When a surface Cu atom (bonded to H and 9 Cu, and to Si of the adsorbate; 0.1 Å above the adsorbate-free surface's top heavy atom) beside the adsorbed product of the step SiH2Cl* → SiH2* + Cl* (earlier: SiH2Cl2 dissociates at its bond to Cl) on adsorbate-free Cu (111) facet (at a coverage of 1.14/nm²) is calculated with r2SCAN ΔSCF on r2SCAN+rVV10 geometries (remark: its lab check passed, but had no case like this; the product may have lower forms), the Cu 2p3/2 BE (vs. E_F, one-point calibration to experiment) is 933.03 eV, the XPS chemical shift of Cu 2p3/2 from the substrate component is 0.22 eV, the Cu 2p3/2 initial-state shift vs. the substrate line is 0.25 eV and the Cu 2p3/2 core-level shift from the substrate line (final-state part only) is -0.03 eV.